DFT results

compound  symmetry  case  theory  remark  result
scandium trialuminide (Al3Sc)  Pm-3m, #221  randomly distributed substitutional Si on Al sites, concentration 4% on the aluminum sublattice, 2.9 per 100 sites overall, frozen ions, orientationally averaged  LDA + Kubo-Greenwood on PBEsol geometries  over 15% unsure, as the sampled cells differ; the extrapolation to zero broadening is over 20% unsure  residual electrical resistivity 5.1 μΩ cm; specific residual resistivity of the defects ρ0/c 1.8 μΩ cm per % of sites
amorphous phase of GeS2  -  reaction Ge-S + H2 → Ge-H + H-S of one molecule with one Ge-S bond, for one representative 2.22 Å Ge–S bond, attacked Ge coordinated by 4 S, leaving S by 2 Ge, Ge–S–Ge angle 106°  r2SCAN+rVV10  this method missed its lab check on reaction energies; a learned potential made the glass  ΔE_rxn (vs. free molecule + empty glass, negative = favourable) 0.41 eV
amorphous In-Ga-Zn-O (In:Ga:Zn = 2:1:2)  -  Zn atom (bonded to 4 O; 2.62 Å from the defect) at an O vacancy with one H 2.3 Å away (charge -1; as H on metal; the missing O was bonded to 2 In and 1 Zn; the metals nearest to the vacant site are In at 1.6 Å, In at 1.8 Å, Zn at 2.3 Å, Zn at 2.8 Å and Zn at 3.3 Å)  DFT (r2SCAN)  not checked against measurements; a learned potential made the glass; metals trap two of the electrons, and in HSE06 such forms are almost never as stable as charge +1; without the cell's charged background, about 0.2 eV higher per unit of positive charge; with the core hole its sign may differ  Zn 1s BE shift (initial state only) vs. mean Zn BE of the defect-free film 0.23 eV; defect-induced initial-state shift in the Zn 1s binding energy of the same atom -0.03 eV
bixbyite In2O3  Ia-3  Hf on In's site next to interstitial O, charge 0, spin 1/2, on the In site with 6 O at a mean 2.19 Å, about C1 symmetry, nucleus: In with 6 O at 2.13 to 2.27 Å, 3.11 Å from the atom with the most spin  r2SCAN on HSE06 geometries  this charge is never the stable one  e²Qq/h of ¹¹⁵In 164 MHz; Voronoi spin population of the atom -0.003 electrons
hexagonal lanthanum oxide  -  complex of an oxygen vacancy and zirconium at the lanthanum position, charge +3, on the O site with 4 La at 2.37 to 2.45 Å, atom: Zr with 6 O at 2.14 to 2.18 Å, part of the defect  DFT (r2SCAN)  -  Zr Bader charge q (ground state) 2.60 e
monoclinic gallium oxide  -  carbon interstitial, q = +4, defect density 1×10²⁰ cm⁻³, without phonon-carrier scattering, orientational average  r2SCAN + T-matrix and Boltzmann transport  this method missed its lab check on dopants that give free carriers; the defect's scattering is probably a little low  κph at 300 K for a 20 nm phonon-boundary scattering length 4.20 W/(m K); κph at 300 K for a 100 nm phonon-boundary scattering length 5.75 W/(m K); κph at 300 K for a 1000 nm phonon-boundary scattering length 7.62 W/(m K)
monoclinic HfO2(-111) hydroxylated to 2.3 bridged and 2.3 terminal OH groups/nm²  -  Si atom (in Br3Si; bonded to 3 Br, and to 2 O of the surface) of reacted SiBr4 (split into Br3Si (on Hf and O) and Br (on Hf)), surface coverage 0.76 nm⁻²  HSE06 ΔSCF on r2SCAN+rVV10 geometries  its lab check passed, but had no case like this; other products may be lower  BE(Si 2p3/2) relative to E_vac of the surface prior to adsorption (single-line experimental calibration) 108.27 eV
SiH4(ads) on O-precovered Ru(10-15) with an O areal density of 8.9 × 10^14 cm⁻²  -  lateral cell area: 1.35 nm²  rev-vdW-DF2  the layer rearranges into a higher form than its reference, and a lower one may exist; it may split as it lands; the search may have missed a lower arrangement of the layer  closest Si(ads)–Ru(surf) contact 2.38 angstrom; closest H(ads)–Ru(surf) contact 1.68 angstrom; longest Si-H bond length in the adsorbate 1.80 angstrom
gallium zinc oxide (amorphous, 2 Ga per 1 Zn)  -  Ga atom (bonded to 4 O; 3.51 Å from the defect) at an O vacancy holding two H (charge 0; as two H on metals; the missing O was bonded to 2 Ga and 2 Zn; nearest metals Zn at 1.7 Å, Ga at 2.0 Å, Ga at 2.2 Å, Zn at 2.4 Å and Zn at 3.5 Å)  DFT (r2SCAN)  such values missed their lab check; a learned potential made the glass  quadrupole interaction constant C_Q of the ⁷¹Ga nucleus -12.0 MHz; asymmetry parameter η of the electric field gradient tensor 0.69
W(110) (clean surface)  -  F atom (in F4W; bonded to W, and to W of the surface; F-W 1.98 Å, F-surface W 2.27 Å; one of 2 alike) of the adsorbed product of the step WF5* → WF4* + F* (earlier: WF6 dissociates at its bond to F), surface coverage 0.88 nm⁻²  RPBE ΔSCF on r2SCAN+rVV10 geometries  its lab check passed, but had no case like this; the product may have lower forms  BE(F 1s) relative to the Fermi edge with single-line experimental calibration 684.87 eV
isolated Sn adatom on H-passivated Si(111) with one H per top-layer Si atom  -  -  r2SCAN+rVV10  -  d_min(adatom–H) at the saddle point of the lowest-energy hopping path 2.38 angstrom; transition-state height above the clean surface's topmost atom, for the lowest-barrier hop 0.79 angstrom; net atomic charge from Bader analysis at the saddle of the easiest hop 0.27 e; Hirshfeld spin moment (absolute value) of the diffusing adatom at the top of the lowest hopping barrier 1.15 μB
diamond-cubic germanium  -  complex of substitutional sulfur and substitutional indium, spin-1/2 defect with charge 0, symmetry close to C3v, in the experimental host lattice  PBEsol on HSE06 geometries  the cell is far too small for this state; sensitive to the k-mesh  integrated spin density summed over all Ge sites 0.94 electrons; integrated spin density summed over all In sites 0.01 electrons; integrated spin density summed over all S sites 0.05 electrons
Nb at the Σ11 (113)[1-10] symmetric tilt grain boundary in fcc Rh  -  substituting for Rh 2.3 Å from the boundary plane, one solute atom per 0.84 nm²  DFT (r2SCAN)  this method missed its lab check  E_seg vs. substitutional solute in bulk Rh (E_seg < 0: segregation favored) 0.00 eV
scission of surface-bound SiF2CH3 into surface-bound CH3 and SiF2 on the Si/Ti termination of Ti5Si3(0001)  -  -  RPBE//rev-vdW-DF2  not checked against measurements; the program warned about an electronic state  reaction energy for separately adsorbed reactants and products -0.02 eV
copper (Cu)  Fm-3m, #225  decohesion at a (100) layer of germanium atoms substituting for copper, 3.92 Ge atoms/nm² (1 per 4 primitive surface cells), charge-neutral supercell, cleaved between atomic layers 1.79 Å apart  RPBE on rescaled r2SCAN geometries  not checked against measurements  energy per unit cross-sectional area to cleave into two relaxed surfaces 2.14 J m-2
h-boron nitride  -  complex of a boron-on-nitrogen antisite defect and aluminum at the boron position, at the measured lattice, charge +1, spin 1/2, about Cs symmetry, nucleus: Al with 3 N at 1.77 to 1.99 Å, part of the defect, 2.19 Å from the atom with the most spin  r2SCAN on HSE06 geometries  the sign means little, as η is near 1  ²⁷Al quadrupolar coupling constant 14.7 MHz
the aqueous oxidation of the Si-Ge bond of Si(OH)3-Ge(GeH3)3 (a cluster model of SiGe) by HO2⁻  -  3 further explicit waters, etchant at 1 mol/L, multistep oxidation  ωB97M-V/SMD//B3LYP-D4  this method missed its lab check; a structure keeps a stray imaginary mode  ΔEel(separated reactants → reactant complex) -87.7 kJ mol⁻¹
(001) face of bare monoclinic WO3  -  ordered monolayer of the carboxylic acid C12H25NO2 (R-COOH → RCOO* + H*, R = 11-aminoundecyl, H* on a surface anion), molecular coverage 1.84 nm⁻², 1 per periodic cell  r2SCAN+rVV10 on rev-vdW-DF2 geometries  not checked against measurements; protons moved, so the layer isn't quite the equation's product  energy change per molecule on reaction of the gas with the uncoated surface (negative if energy is released) -2.25 eV
amorphous Ta2O5 with 4.7 OH groups/nm²  -  Cl atom (in AlCl2; bonded to Al) of the adsorbed product of the step O-H* + AlCl3 → O-AlCl2* + HCl, surface coverage 0.79 nm⁻²  r2SCAN+rVV10  one small patch, and a learned potential made the glass; the surface is metastable, as it has a lower form; the product may have lower forms  internuclear distance of the chlorine-aluminum bond 2.16 angstrom; Δz above the uppermost heavy atom of the adsorbate-free surface 1.9 angstrom
amorphous ZrSiO4  -  one H2O molecule, at one cell's bottleneck, in a ring of 4 Zr, 2 Si and 6 O atoms, centred 2.03 Å from the nearest atom of the undisturbed glass, closest contact H to O 1.63 Å, at the transition state  r2SCAN+rVV10  a learned potential made the glass; for the intact gas, which may also react with the glass; a lower path may be missing  highest harmonic frequency from the guest-only partial Hessian 3650 cm-1; 2nd highest harmonic normal-mode frequency of the gas species with the glass network fixed 3470 cm-1; guest harm. vib. freq. (3rd highest, glass fixed) 1550 cm-1; 4th highest harmonic frequency from the guest-only partial Hessian 860 cm-1; 5th highest harmonic frequency from the guest-only partial Hessian 720 cm-1; 6th highest harmonic frequency from the guest-only partial Hessian 480 cm-1
amorphous In-Ga-Zn-O (In:Ga:Zn = 2:3:1)  -  O atom (bonded to 2 Ga and 1 Zn; 3.04 Å from the defect) at an O vacancy with one H 2.6 Å away (charge -1; as H on metal; the missing O was bonded to 3 In; the metals nearest to the vacant site are In at 1.5 Å, In at 2.0 Å, In at 2.3 Å, Ga at 3.1 Å and Zn at 3.2 Å)  DFT (r2SCAN)  such values missed their lab check; a learned potential made the glass; metals trap two of the electrons, and in HSE06 such forms are almost never as stable as charge +1  oxygen-17 quadrupolar coupling C_Q 5.82 MHz; asymmetry parameter η of the electric field gradient tensor 0.08
aqueous-phase rupture of the Si-H bond of the Si model Si(SiH3)F2-H by HF accompanied by H3O⁺  -  3 extra explicit H2O, [preassociated etchant] = 1 M, associative mechanism  r2SCAN-D4/SMD//B3LYP-D4  this method missed its lab check  Gibbs energy of activation at 25 °C taken as the largest increase from the reactants or any preceding minimum 49.6 kJ mol⁻¹; common logarithm of the transition-state theory (TST) rate per bond per second with 1 molar pre-associated etchant at 25 °C 4.1
the reaction SiH2I2* → SiH2I* + I* on Si-terminated NbSi2(10-12) precovered with 16.3 F per nm²  -  1.53 nm² cell  RPBE//rev-vdW-DF2  not checked against measurements; the surface itself rearranges; it may split as it lands; the layer rearranges into a higher form than its reference, and a lower one may exist; an adsorbed state may be short-lived; the layer has a lower arrangement that the search missed; may include a further rebuilding of the surface  reaction energy for separately adsorbed reactants and products 2.03 eV
CoSi  P213  free-standing 1.1 nm thick (100) film, 20 atomic layers, both faces Co/Si-terminated and cut 0.87 Å above the next Co/Si layer, with 5.2 Cl atoms/nm² adsorbed in an ordered layer on the top face, 300 K, current along the less conductive in-plane <100> axis  DFT (r2SCAN)  not checked against measurements; magnetic here, unlike the bulk, perhaps spuriously; functionals differ widely on its moments  ballistic-limit G/W 1.94 G₀/nm; area-specific ballistic conductance G_bal/A 0.137 ×10¹⁵ S/m²; per-area ballistic conductance ratio (G/A)/(G/A)_bulk 2.08; bulk-normalized conductivity (CRTA, same τ as bulk) 1.85; relative contribution of the higher-conductance spin channel to the ballistic conductance 52 %; ballistic conductance ratio G/G_clean (same crystallographic direction) 0.833